DFT (r2SCAN) predicts that zinc-blende BN has a mean coefficient of linear thermal expansion at 1300 K of 5.8 10⁻⁶/K.
DFT (r2SCAN) predicts that In3AlN4 (Cm) has a mean coefficient of linear thermal expansion at 1300 K of 6.0 10⁻⁶/K.
As measured, InSb (I, F-43m) has a linear thermal expansion coefficient of 5.04 10⁻⁶/K (single crystal, 300 K). r2SCAN+rVV10 predicts that wurtzite InSb (P63mc) has a mean coefficient of linear thermal expansion at 100 K of 2.7 10⁻⁶/K, a mean coefficient of linear thermal expansion at 200 K of 4.6 10⁻⁶/K, a mean coefficient of linear thermal expansion at 300 K of 5.0 10⁻⁶/K, a mean coefficient of linear thermal expansion at 400 K of 5.2 10⁻⁶/K, a mean coefficient of linear thermal expansion at 500 K of 5.3 10⁻⁶/K and a mean coefficient of linear thermal expansion at 700 K of 5.3 10⁻⁶/K.
DFT (r2SCAN) predicts that ScTe (P63/mmc) has a mean coefficient of linear thermal expansion at 1000 K of 15.3 10⁻⁶/K.
In the lab, Ta2C (P-3m1) shows a linear thermal expansion coefficient of 7.8 10⁻⁶/K. DFT (r2SCAN) gives α-Ta2C (P-3m1) a mean coefficient of linear thermal expansion at 100 K of 2.5 10⁻⁶/K, a mean coefficient of linear thermal expansion at 200 K of 3.7 10⁻⁶/K, a mean coefficient of linear thermal expansion at 300 K of 4.4 10⁻⁶/K, a mean coefficient of linear thermal expansion at 400 K of 4.7 10⁻⁶/K, a mean coefficient of linear thermal expansion at 500 K of 4.9 10⁻⁶/K and a mean coefficient of linear thermal expansion at 700 K of 5.2 10⁻⁶/K.
DFT (r2SCAN) predicts that Pd3In7 (Im-3m) has a mean coefficient of linear thermal expansion at 100 K of 11.6 10⁻⁶/K, a mean coefficient of linear thermal expansion at 200 K of 13.9 10⁻⁶/K, a mean coefficient of linear thermal expansion at 300 K of 14.4 10⁻⁶/K, a mean coefficient of linear thermal expansion at 400 K of 14.6 10⁻⁶/K, a mean coefficient of linear thermal expansion at 500 K of 14.7 10⁻⁶/K and a mean coefficient of linear thermal expansion at 700 K of 14.8 10⁻⁶/K.
DFT (r2SCAN) gives Sc2IrO6 (P42/mnm) a mean coefficient of linear thermal expansion at 1000 K of 6.2 10⁻⁶/K and a mean coefficient of linear thermal expansion at 1300 K of 6.3 10⁻⁶/K.
DFT (r2SCAN) predicts that ZnGaAlO4 (Imma) has a mean coefficient of linear thermal expansion at 100 K of 1.5 10⁻⁶/K, a mean coefficient of linear thermal expansion at 200 K of 4.4 10⁻⁶/K, a mean coefficient of linear thermal expansion at 300 K of 6.3 10⁻⁶/K, a mean coefficient of linear thermal expansion at 400 K of 7.2 10⁻⁶/K, a mean coefficient of linear thermal expansion at 500 K of 7.8 10⁻⁶/K and a mean coefficient of linear thermal expansion at 700 K of 8.3 10⁻⁶/K.